Calculated properties

| compound | space group | system | method | remark | result |
|---|---|---|---|---|---|
| ZrN | Fm-3m | free-standing 3.04 nm thick (111) film, 23 atomic layers, both faces Zr-terminated | DFT (r2SCAN) | magnetic here, unlike the bulk, perhaps spuriously | relaxed interlayer distance between layers 1 and 2 from the top 1.288 Å; relaxed interlayer distance between layers 2 and 3 from the top 1.276 Å; relaxed interlayer distance between layers 3 and 4 from the top 1.351 Å |
| gaseous CF3CHO | - | name: trifluoroacetaldehyde | binary-encounter-Bethe (BEB) theory on G0W0 levels//ωB97X-D3(BJ) | not checked against measurements | peak position of the electron-impact ionization cross section 110 eV |
| a-In-Ga-O (cation ratio In:Ga = 1:5) | - | In atom (bonded to 6 O; 3.67 Å from the defect) at interstitial H (charge +1; as a hydroxyl; nearest metals Ga at 2.4 Å, In at 2.6 Å, Ga at 2.7 Å, Ga at 2.9 Å and Ga at 3.0 Å) | HSE06 on r2SCAN geometries | such values missed their lab check, which had only other elements; a learned potential made the glass | ¹¹⁵In quadrupolar coupling constant C_Q 259 MHz |
| h-BN | P63/mmc | B on N's site, at the measured lattice, charge -1, spin 1/2, about C3v symmetry, nucleus: N with 3 B at 1.42 to 1.46 Å, 2.61 Å from the atom with the most spin, mean of 6 alike | r2SCAN on HSE06 geometries | in a test radical the isotropic part was over 25% off the all-electron value | ¹⁴N isotropic hyperfine coupling constant 0.32 MHz; dipolar hyperfine coupling T of ¹⁴N (A∥ = A$_{iso}$ + 2T) 0.61 MHz |
| Si (silicon) | - | Al$_{Si}$-Fe$_{i}$ complex, charge +1, Cs symmetry, atom: the defect's Al, with 4 Si and 1 Fe as neighbours | HSE06 at r2SCAN's lattice | - | Einstein frequency along the stiffest axis (all other atoms fixed, 64-site supercell, single k-point) 433 cm^-1 |
| ligand-exchange pathway from Sn(CH$_3$)$_4$ + SiH$_2$Cl$_2$ to Sn(CH$_3$)$_3$Cl + SiH$_2$ClCH$_3$ in the gas phase | - | - | ωB97X-D3(BJ) | - | Sn-Cl bond length in the first product (bond formed by the reaction) 2.35 Å; Mayer bond index for the Sn-Cl bond formed in the first product 0.91; Hirshfeld charge of Sn in the first product 0.54 e; new Si–C bond length in the second product 1.86 Å; Mayer bond order of the new Si-C bond in the second product 1.13; Si Hirshfeld charge (product 2) 0.35 e |
| rutile germanium dioxide | - | Hg$_{Ge}$, defect charge of -2 | DFT (r2SCAN) | - | avg. Bader charge (2 O sites, 2.1 Å from defect center) -1.24 e; avg. Bader charge (4 O sites, 2.2 Å from defect center) -1.28 e; avg. Bader charge (2 Ge sites, 2.9 Å from defect center) 2.61 e; avg. Bader charge (4 O sites, 3.3 Å from defect center) -1.30 e; avg. Bader charge (2 Ge sites, 3.4 Å from defect center) 2.59 e; net atomic charge from Bader analysis for one Ge atom 3.5 Å from the center of the defect 2.59 e |
| a-In-Zn-O (cation ratio In:Zn = 1:2) | - | O atom (neighbours Zn at 2.04 Å (which has 4 O), In at 2.06 Å (4 O), In at 2.13 Å (4 O); 1.87 Å from the defect) at an O vacancy (charge +2; the missing O was bonded to 4 In; nearest metals In at 2.1 Å, In at 2.2 Å, In at 2.4 Å, In at 2.8 Å and Zn at 3.0 Å), spectrum broadened by 1 eV, photon energies calibrated using the experimental ZnO peak | r2SCAN with a full core hole | not checked against measurements; a learned potential made the glass; includes a lasting rearrangement of the glass | maximum cross-section σ$_{max}$ of the 1st of 3 O K-edge absorption peaks 1.04 Mb; O K-edge XAS peak cross-section (peak 2 of 3) 0.83 Mb; σ$_{peak}$ (O K-edge XAS, peak 3 of 3) 0.48 Mb |
| polar tetragonal (P4mm) PbZr$_{0.5}$Ti$_{0.5}$O$_3$(001) slab between the (001) faces of two short-circuited iridium electrodes | - | 17 cation planes thick, ending in PbO, ordered alloy, fcc Ir strained to fit the film, abrupt single-domain model, planes counted from the interface that the polarization points away from | r2SCAN+rVV10 | not checked against measurements | mean Bader charge per cation in cation plane 1 1.38 e; mean Bader charge per cation in cation plane 2 2.44 e; mean Bader charge per cation in cation plane 3 1.40 e; mean Bader charge per cation in cation plane 4 2.45 e; mean Bader charge per cation in cation plane 5 1.40 e; mean Bader charge per cation in cation plane 6 2.45 e |
| 2H-MoS2 | P63/mmc | N on S's site next to W on Mo's site, 2H polytype, at the measured lattice, charge 0, Cs symmetry | DFT-PBEsol | - | d(N–W) at the defect 1.990 Å |
| amorphous indium gallium zinc oxide with an atomic ratio of In:Ga:Zn = 2:1:1 | - | O atom (bonded to 2 In and 1 Ga; 3.54 Å from the defect) at an O vacancy (charge 0; the missing O was bonded to 2 In, 1 Ga and 1 Zn; nearest metals Ga at 2.2 Å, Zn at 2.2 Å, In at 2.3 Å, In at 2.6 Å and In at 3.0 Å) | LAK on r2SCAN geometries | such values missed their lab check; a learned potential made the glass; includes a lasting rearrangement of the glass | oxygen-17 quadrupolar coupling C_Q 3.04 MHz |
| third transition state in the aqueous cleavage of the Si-N bond of Si(NH2)2(OH)-N(SiH3)2 (a cluster model of silicon nitride) by H3PO4 with H3O⁺ | - | 3 further explicit waters, etchant at 1 mol/L, its parts already together, associative path; at this point: Si-O forms and H transfer | ωB97M-V/SMD//B3LYP-D4 | - | bond order (Wiberg) of the Si–N linkage to the departing fragment 0.63; IAO partial charge of the central Si 1.74 e; IAO charge q(N) of the leaving atom -1.32 e; Wiberg index for the partially formed Si-O bond 0.40 |
| amorphous indium gallium zinc oxide with an atomic ratio of In:Ga:Zn = 1:1:2 | - | O atom (bonded to 2 Ga and 1 Zn; 1.76 Å from the defect) at interstitial H (charge +1; as a hydroxyl; nearest metals Zn at 2.4 Å, Zn at 2.6 Å, Ga at 2.6 Å, In at 2.8 Å and Ga at 2.8 Å) | HSE06 on r2SCAN geometries | such values missed their lab check; a learned potential made the glass | oxygen-17 quadrupolar coupling C_Q 4.01 MHz |
| hexagonal lanthanum oxide | P$\bar{3}$m1, no. 164 | Zr$_{La}$, defect charge of -1 | DFT (r2SCAN) | - | avg. Bader charge (3 O sites, 2.1 Å from defect center) -1.40 e; avg. Bader charge (2 O sites, 2.2 Å from defect center) -1.38 e; avg. Bader charge (2 O sites, 3.4 Å from defect center) -1.42 e; avg. Bader charge (4 La sites, 3.5 Å from defect center) 1.99 e; net atomic charge from Bader analysis for one La atom 3.8 Å from the center of the defect 2.06 e; avg. Bader charge (2 La sites, 3.9 Å from defect center) 2.10 e |
| Pt_3 cluster adsorbed on Rh(111) | - | before reaction with the surface | DFT-PBEsol | the same calculation in r2SCAN+rVV10 missed its lab check | energy of the heaped or upright form relative to the flat-lying form 1.64 eV |
| ScAl intermetallic | Pm$\bar{3}$m, no. 221 | Ti$_{Al}$, element-rich limits at μ$_i$ = μ$_i$(pure element) or where a vacancy formation energy reaches zero, other compounds neglected | optB86b-vdW on r2SCAN geometries | not checked against measurements | heat of solution of bulk titanium at the Sc-rich limit -0.38 eV; heat of solution of bulk titanium at the Al-rich limit 0.58 eV |
| ZnO (P63mc) with La on 1.39% of the Zn sites (5.9×10²⁰ cm⁻³) | - | periodic array of neutral dopants, at the undoped r2SCAN lattice, no spin-orbit coupling | DFT (r2SCAN) | the same calculation in HSE06 missed its lab check | E$_F$ − E$_V$ 2.117 eV; shift of the absorption edge to higher energy 0.972 eV; conduction-electron optical mass m$_{opt}$ 0.399 mₑ; Drude plasma frequency 1.43 eV |
| cubic yttrium oxide | Ia$\bar{3}$, no. 206 | O$_{i}$-O$_{i}$ complex, charge -1, spin 1/2, about C1 symmetry, nucleus: Y with 7 O at 2.26 to 2.36 Å, 2.26 Å from the atom with the most spin | r2SCAN on HSE06 geometries | this charge is never the stable one | local spin population from Voronoi analysis -0.007 electrons |
| a-In-Ga-O (cation ratio In:Ga = 3:1) | - | O atom (bonded to 1 In and 3 Ga at 1.89 to 2.16 Å), pristine, quenched model 5 | HSE06 on r2SCAN geometries | such values missed their lab check; a learned potential made the glass | oxygen-17 quadrupolar coupling C_Q 2.46 MHz |
| reaction Ru(CH2CHCH2)2(cod)* → Ru(cyclo[CCH2CH2CHCHCH2CH2CH])(CH2CHCH2)2* + H* on Ru(0001) precovered with 10.1 H per nm² | - | 1.59 nm² cell, cod: 1,5-cyclooctadiene | harmonic transition-state theory on optB88-vdW//rev-vdW-DF2 | the same calculation in rev-vdW-DF2 missed its lab check on clean surfaces' barriers; the search may have missed a lower arrangement of the layer; any barrier to entering the layer is left out; may be too fast, as any rise to the separated fragments isn't counted | log10 of the reactive sticking coefficient at 300 °C, neglecting site blocking by the layer -3.0 |
| an extra Sn atom in amorphous La2O3 | - | charge +1, Fermi level at mid-gap, mean over cells' lowest sites | PBEsol on r2SCAN geometries | not checked against measurements; a learned potential made the glass; charge or spin leaves the guest in some cells; the glass settled further in some cells; this method may prefer other sites | solution energy referenced to bulk Sn 0.62 eV; solution energy relative to an isolated Sn atom -2.94 eV |
| MgO | Fm-3m | Au on Mg's site, net spin 1 μB at charge 0 and 0 μB at charge -1 | HISS | such values missed their lab check | Franck–Condon relaxation energy in charge state 0 after a vertical transition from charge state -1 1.45 eV; Huang–Rhys S of the final charge state 0 after a vertical transition at the geometry of charge state -1 23; effective phonon energy ħΩ in charge state 0, along the 0/-1 configuration coordinate 56 meV; Franck–Condon relaxation energy in charge state -1 after a vertical transition from charge state 0 1.55 eV; Huang–Rhys S of the final charge state -1 after a vertical transition at the geometry of charge state 0 25; effective phonon energy ħΩ in charge state -1, along the 0/-1 configuration coordinate 55 meV |
| wurtzite AlN | P63mc | Au on Al's site, net spin 1 μB at charge -1 and 0 μB at charge -2 | HISS | the carrier changes its orbital on the way; from an extrapolated curve; such barriers missed their lab check, and real ones can be far lower | E$_b$,p (classical, CC diagram, q = -2 before capture) 1.79 eV |
| a single Fe adatom at a B step (with a triangular microfacet) of Cu(111) | - | - | transition-state theory on PBEsol with r2SCAN+rVV10's prefactor | the same calculation in r2SCAN+rVV10 missed its lab check on barriers | periphery-diffusion hopping rate per path along the foot of the step at 25 °C 420000 s⁻¹; periphery-diffusion hopping rate per path along the foot of the step at 100 °C 1e+07 s⁻¹; periphery-diffusion hopping rate per path along the foot of the step at 250 °C 3.8e+08 s⁻¹; periphery-diffusion hopping rate per path along the foot of the step at 400 °C 2.8e+09 s⁻¹ |
| non-crystalline SiO$_2$ on the (001) plane of beta-phase Ga$_2$O$_3$ | - | O atom (bonded to 1 Si at 1.65 Å and 2 Ga at 1.96 to 2.11 Å; 0.1 Å into the amorphous SiO2 from the interface) in a stack | PBEsol ΔSCF on HSE06 geometries | atoms' shifts narrowly missed their lab check; one small model of the interface; includes this model's interface dipole | O 1s photoemission peak shift on the binding-energy scale, measured from the mean position inside the β-Ga$_2$O$_3$ 0.70 eV; initial-state part of the O 1s shift (relative to the mean line inside the β-Ga2O3) 0.38 eV; final-state (screening) part of the O 1s shift (relative to the mean line inside the β-Ga2O3) 0.32 eV |
| the gas-phase ligand exchange SnCl2 + AlH(CH3)2 → SnHCl + Al(CH3)2Cl | - | - | CCSD(T)//ωB97X-D3(BJ) | not checked against measurements | enthalpy change of the reaction at 298 K -24.4 kJ/mol |
| (101) surface of α-cristobalite SiO$_2$ with 4.9 Q³ silanols per nm² | - | reaction O-P(NMe2)2* + H2O → O-P(NMe2)(OH)* + HNMe2 (co-reactant's ligand exchange; following O-H* + P(NMe2)3 → O-P(NMe2)2* + HNMe2; the grafted P is bonded to one O of the surface), simulation box cross-sectional area: 1.63 nm2 | HSE06-D3(BJ)//r2SCAN+rVV10 | - | calculated E$_{LUMO}$ − E$_{HOMO}$ of the thin slab before the step (surface states counted) 5.51 eV; vacuum-referenced highest occupied level of the unreacted slab -6.34 eV; slab ε$_{LUMO}$ referenced to the vacuum level (before reaction) -0.84 eV; calculated E$_{gap}$ (thin slab, incl. surface states, TS) 4.54 eV; calculated HOMO–LUMO gap of the thin slab after reaction (including surface states, any gaseous by-product removed) 5.94 eV; energy of the slab's highest occupied state with respect to vacuum after reaction and desorption of any gaseous byproduct -6.87 eV |
| a-In-Ga-O (cation ratio In:Ga = 1:1) | - | O atom (bonded to 3 In and 1 Ga; 3.20 Å from the defect) at an O vacancy holding one H (charge +1; as H on metal; the missing O was bonded to 1 In and 2 Ga; nearest metals Ga at 1.6 Å, In at 2.2 Å, Ga at 2.8 Å, In at 3.4 Å and Ga at 3.6 Å) | LAK on r2SCAN geometries | such values missed their lab check; a learned potential made the glass; includes a lasting rearrangement of the glass | oxygen-17 quadrupolar coupling C_Q -2.25 MHz |
| Mo | Im-3m | cleavage through a sheet of interstitial He in the (100) plane, 2.52 He per nm² or 1 per 4 primitive cells of the plane, neutral cell, cut between atomic planes 1.58 Å apart | DFT (r2SCAN) | not checked against measurements; r2SCAN probably overstates the clean faces' magnetism | change in relaxed ideal work of fracture per He atom (energy at the new surface minus that in the bulk, negative if embrittling) -5.36 eV; relative change in relaxed W$_{sep}$ vs. the pure crystal -31.8 %; relaxed work of separation W$_{sep}$ (both surfaces combined) 4.64 J m⁻² |
| Os2Al3 | I4/mmm | free-standing 1.1 nm thick (110) film, 5 atomic layers | PBEsol on rescaled r2SCAN geometries | not checked against measurements | per-atom excess energy E$_{exc}$ vs. bulk (0 K) 0.368 eV/atom; excess energy per unit nominal surface area at 0 K 2.37 J m⁻² |
| lone Os ad-atom on Au(100) | - | - | r2SCAN+rVV10 | this method missed its lab check on metal adatoms; the adatom is metastable, as it's lower once it enters or rearranges the surface | energy of adsorption from the free atom (negative for stable adsorption) -4.552 eV |
| CF(ads) on bare cubic-phase TaN(100), distorted | - | coverage 0.65 per nm², reacted: split into C (on N and Ta) and F (on Ta), 1 C-F bond opened | rev-vdW-DF2 | the same calculation in r2SCAN+rVV10 missed its lab check; the thin slab distorts; the surface is metastable, as it has a lower form; other products may be lower | energy of reactive adsorption from the gas phase, negative for exothermic adsorption -7.01 eV |